Calculated properties

An ordered monolayer of the thiol C4H10S (R-SH → RS* + ½ H2, R = butyl) on (111) face of bare aluminum (3.63 molecules per nm², 1 per cell) was studied in optB88-vdW on rev-vdW-DF2 geometries (remark: not checked against measurements; noisy by about 0.05 eV), where its bare-surface work function Φ0 equals 4.23 eV.